Formula	Space group	System	Method	Remark	Result
Zr2Al2O7 (amorphous)	-	reaction Al-O + H2 → Al-H + H-O of one molecule with one Al-O bond, averaged over 3 representative bonds	r2SCAN on r2SCAN+rVV10 geometries	barely checked against measurements; a learned potential made the glass; probably about 0.2 eV too low, to judge by coupled cluster on molecules; the search is unsure in glasses with a metal; many such bonds gave no path; at some sites the attacked bond doesn't fully break; at some sites a higher saddle may lie on the way	reaction barrier measured from the free molecule and the empty glass 2.22 eV
monoclinic HfO2	-	Sn_Hf-La_Hf complex, charge 0, spin 1/2, about C1 symmetry, nucleus: Sn with 6 O at 2.00 to 2.13 Å, part of the defect, 2.79 Å from the atom with the most spin	HSE06	the isotropic part lacks core polarization	Fermi contact term of the ¹¹⁹Sn hyperfine interaction 76.4 MHz; anisotropic ¹¹⁹Sn hyperfine coupling constant b (A∥ = a + 2b) 4.02 MHz
Si–Ge bond cleavage in Si(OH)3-GeH3 (SiGe cluster model) by HF2⁻ and NH4⁺ in aqueous solution	-	3 extra explicit H2O, [preassociated etchant] = 1 M, associative mechanism	ωB97M-V/SMD//B3LYP-D4	this method missed its lab check; the change with temperature is unreliable; ωB97M-V's barriers for Ge and SiGe are far above those from measured etch rates	Δ‡G at 80 °C (greatest increase from the reactants or any preceding local minimum) 52.5 kJ/mol; log10(k_Eyring/s⁻¹) per bond at 80 °C with 1 mol/L pre-associated etchant 5.1
gallium dangling bond back-bonded to three N atoms with an H atom added, near the interface of Si3N4 on the polar faces of GaN	-	0.6 Å inside GaN from interface 1, Si3N4/GaN on the (0001) Ga face	HSE06	one site in one model; one charge is only metastable; a lower structure may be missing; the passivant doesn't stay bonded at the defect; a form with H as a separate proton is probably lower; the defect moves or rebonds away from this site; this method missed its lab check	thermodynamic charge transition level ε(0/-1) referenced to the GaN valence band maximum 5.13 eV
zinc-blende AsGa	-	O_As-As_Ga complex, charge 0, spin 1/2, about C3v symmetry, nucleus: Ga with 1 O at 1.98 Å and 3 As at 2.45 to 2.51 Å, 3.82 Å from the atom with the most spin, mean of 3 alike	HSE06	this charge is never the stable one; the cell is far too small for this state; the isotropic part lacks core polarization	⁶⁹Ga A-tensor eigenvalue of least magnitude 424 MHz; gallium-69 hyperfine parameter along the principal axis of second-strongest coupling 424 MHz; gallium-69 hyperfine parameter along the principal axis of strongest coupling 443 MHz
amorphous In-Zn oxide (In:Zn = 1:3)	-	O atom (neighbours Zn at 1.96 Å (which has 4 O), In at 2.08 Å (5 O), In at 2.15 Å (6 O), Zn at 2.26 Å (4 O)), defect-free, quenched sample 5, 1 eV broadening, energy scale calibrated to ZnO's measured peak	r2SCAN with half a core hole	not checked against measurements; a learned potential made the glass	peak absorption cross section at the oxygen K edge (1st peak out of 3) 1.16 Mb; peak absorption cross section at the oxygen K edge (2nd peak out of 3) 0.89 Mb; photoabsorption cross-section σ at the 3rd of 3 O K-edge peaks 0.81 Mb
O2Sn	P42/mnm	rutile type, tensile loading in the [110] direction, transverse and shear stresses relaxed	r²SCAN	past the first instability in r2SCAN	stored elastic energy at 10% elongation 104.9 meV per atom; stored elastic energy at 12.5% elongation 151.5 meV per atom; stored elastic energy at 15% elongation 200.7 meV per atom; stored elastic energy at 17.5% elongation 250.2 meV per atom; stored elastic energy at 20% elongation 298.2 meV per atom
4H-CSi	-	Be_Si-As_Si complex, 4H polytype, charge 0, spin 1/2, on the hexagonal site of Si and the quasi-cubic site of Si, about C1 symmetry, nucleus: C with 3 Si at 1.86 Å, with the most spin	HSE06	-	¹³C isotropic hyperfine parameter a_iso 69.7 MHz; dipolar part of the ¹³C hyperfine interaction, (A∥ − A_iso)/2 52.1 MHz; site spin magnetisation (Voronoi-cell integration) 0.569 electrons; N_s↑ − N_s↓ in the atom's PAW sphere 0.020 electrons; atomic p spin population ρ_p (PAW sphere) 0.295 electrons
CuAu-ordered GaAlAs2	P-4m2	Rh on Al's site, an ordered alloy	r²SCAN	this charge state isn't settled	QTAIM charge of the Rh atom with the defect in the 0 charge state -0.03 e
A-La2O3	-	H_i-Si_La complex, charge +2, C1 but nearly Cs symmetry, local vibrational mode: the 7th highest of 7, a bend or wag of H across its bond to O	r²SCAN	may depend on the cell's size and k-points	ν_harm 657 1/cm
amorphous indium gallium zinc oxide with an atomic ratio of In:Ga:Zn = 2:3:1	-	O atom (bonded to 1 In and 2 Ga; 3.49 Å from the defect) at interstitial H (charge -1; as H on metal; nearest metals Ga at 1.6 Å, In at 1.9 Å, Ga at 2.9 Å, In at 3.3 Å and Ga at 3.4 Å)	r²SCAN	not checked against measurements; a learned potential made the glass; usually not the lowest form at this charge; includes a lasting rearrangement of the glass; without the cell's charged background, about 0.2 eV higher per unit of positive charge; with the core hole its sign may differ	ΔE_B(O 1s, initial state) with respect to the pristine-film O average -0.51 eV; ΔE_B(O 1s, initial state) with respect to the same site in the defect-free cell 0.05 eV
H/Si(100)-(2×1) with one H at each end of every dimer	-	reaction Si-H* + BMe3 → Si-BMe2* + CH4 (ligand exchange on a hydrogen-ended surface), lateral cell size 1.18 nm²	r2SCAN+rVV10	-	new B-Si bond length in the product 2.03 angstrom
amorphous indium gallium zinc oxide with an atomic ratio of In:Ga:Zn = 4:1:1	-	O atom (bonded to 1 In, 1 Ga and 1 Zn at 1.82 to 2.08 Å), pristine structure from quench run 5	r2SCAN with semicore states	such values missed their lab check; a learned potential made the glass	C_Q (e²qQ/h) of ¹⁷O 4.26 MHz
additional S atom in a-Ta4N5	-	avg. over cells, w/o ZPE	RPBE on rescaled r2SCAN geometries	not checked against measurements; a most stable site has a host atom moved to another place, and a lower one may have been missed; a site's energy may be too low, if the glass itself settled; a learned potential made the glass	dissolution energy per atom from gaseous triplet S2 at the most stable site -1.38 eV
amorphous indium gallium zinc oxide with an atomic ratio of In:Ga:Zn = 1:1:2	-	O atom (bonded to 1 Ga and 2 Zn; to 2 Ga and 1 Zn without the defect; 3.49 Å from the defect) at interstitial H (charge +1; as a hydroxyl; nearest metals Ga at 2.5 Å, Zn at 2.6 Å, Ga at 2.7 Å, In at 2.7 Å and In at 2.8 Å)	LAK on r2SCAN geometries	such values missed their lab check; a learned potential made the glass; includes a lasting rearrangement of the glass	C_Q (e²qQ/h) of ¹⁷O 4.96 MHz
amorphous In-Ga oxide (In:Ga = 1:2)	-	Ga atom (with a share of the trapped electrons; neighbours O at 1.87, 1.97 and 2.11 Å; nearest metal In at 2.64 Å; 1.78 Å from the defect) at an O vacancy (charge 0; the missing O was bonded to 2 In and 1 Ga; nearest metals In at 1.6 Å, Ga at 1.8 Å, In at 2.7 Å, Ga at 3.0 Å and Ga at 3.3 Å)	r²SCAN	a learned potential made the glass	increase in s-electron count within the atomic sphere relative to the same atom without the defect 0.12
reaction Ni(CH2CHCH2)(Cp)* → Ni(Cp)* + CH2CHCH2* on Ni-terminated δ-Ni2Si(100) (axes b < a < c) precovered with 1.9 CH2CHCH2 per nm²	-	lateral cell area: 1.05 nm²	harmonic transition-state theory on rev-vdW-DF2	this method missed its lab check on clean surfaces' barriers; the layer rearranges into a higher form than its reference, and a lower one may exist; no saddle was found on the path; may be too fast, as any rise to the separated fragments isn't counted	base-10 logarithm of the reaction probability per incident gas molecule at 300 °C, if not blocked by the layer 0.0
hafnon (HfO4Si)	-	point defect N_O, total magnetic moment 0 μB for q = +1 and 1 μB for q = 0	DD-r2SCAN	one charge is never the lowest (negative U); the same atoms are lower as another defect; the spin is unsure	configuration coordinate displacement ΔQ for the +1/0 transition 5.95 amu^½ Å; peak atomic displacement for the +1/0 charge-state pair 0.89 angstrom
a-GaZnO (Ga:Zn = 1:5)	-	O atom (bonded to 1 Ga and 3 Zn at 1.90 to 2.05 Å), pristine structure from quench run 5	LAK on r2SCAN geometries	such values missed their lab check; a learned potential made the glass	C_Q (e²qQ/h) of ¹⁷O -1.61 MHz
splitting of Si3H8* into SiH3SiH2* and SiH3* on the silicon-terminated (110) face of Mo3Si already carrying 17.0 adsorbed oxygen atoms per square nanometer	-	lateral cell area: 1.35 nm²	optB88-vdW//rev-vdW-DF2	the same calculation in rev-vdW-DF2 missed its lab check on clean surfaces' barriers; the layer has a lower arrangement that the search missed; the surface itself rearranges; the program warned about an electronic state; counts from the reactant's rearranged layer; the top may be too high, as its layer is in a higher form than the reactant's; the search may have missed a lower arrangement of the layer; may include a further rebuilding of the surface; no saddle, and the path may rise further	highest energy on the proposed pathway, relative to the vapor-phase reactant 2.23 eV
Ge–Si bond cleavage in GeH2(SiH3)-SiH3 (a cluster model of SiGe) by HF2⁻ in aqueous solution	-	reactants plus 6 explicit H2O, etchant conc. 1 M, direct non-adduct route	ωB97M-V/SMD//B3LYP-D4	this method missed its lab check; ωB97M-V's barriers for Ge and SiGe are far above those from measured etch rates	Δ‡G at 25 °C (greatest increase from the reactants or any preceding local minimum) 161.5 kJ/mol; log10 of the reaction rate per bond in 1/s from the Eyring equation at 25 °C with 1 M etchant -15.5; common logarithm of the per-bond second-order rate constant k_2 in L mol⁻¹ s⁻¹ (Eyring theory, 25 °C, infinite dilution) -15.5
O2Si(10-10)	P3121	α-quartz structure, 17.0 Å slab, a corrugated cut whose sides interlock by 1.15 Å, with O outermost on both sides, reconstructed in a cell of 7.31 × 7.31 Å at 96°, on one of the slab's two faces, for the O atom 1.04 Å below the outermost atom	r²SCAN	the slab may have begun to change phase, so it may depend on the thickness; may depend on the slab's thickness	net Bader charge -1.62 e; d_min(O-Si) 1.634 angstrom
reaction of WOCl4(g) with 2 Al(CH3)3(g) to give W(s), 2 Al(CH3)Cl2(g), CO(g) and 3 CH4(g)	-	-	ωB97M(2) with measured sublimation enthalpies	the same calculation in ωB97M-V missed its lab check	change in enthalpy on reaction, ΔH, at 298 K -3.67 eV
amorphous Si2N2O surface bearing 1.7 NH2 groups, 3.4 OH groups and 3.4 NH groups per square nanometer	-	etch step (*NH)(*O)SiF2 + HF(g) + HF(g) → (*NH)SiF3 + *OH + HF(g) (HF breaking the Si-O back bond, with a second HF as the proton's relay; once the site has reacted with 1 HF), Si site (starting bonds F 1.58, F 1.60, O 1.62, N 1.68 Å) whose 1.62 Å bond is broken, cell area 1.18 nm²	r2SCAN+rVV10	not checked against measurements; one patch of a glass that a learned potential made; one site of one small amorphous model; the surface is metastable, as it has a lower form	reaction energy from separated reactants to separated products at the most favorable site found -0.74 eV